With r²SCAN, we obtain for O-deficient site (V_O) with 2 F added, close to the a-Al2O3/a-InGaZnO4 interface (5.1 angstroms inside the Al2O3 (amorphous) from interface 2) (remark: one site in one model; includes a wider rearrangement of the stack; a lower structure may be missing; not checked against measurements) a BE (positive if bound) vs. 2 separate interstitial F 4.2 Å into a-Al2O3, EF set at the a-InGaZnO4 VBM of 0.59 eV, a binding energy of 2 F atoms relative to separate interstitials 4.2 Å into amorphous Al2O3 (positive if bound), Fermi level in the middle of the amorphous InGaZnO4 band gap of 0.59 eV and a F binding energy, positive when bound, referenced to 2 separate F_i 4.2 Å into a-Al2O3, EF at the CBM of a-InGaZnO4 of 0.59 eV.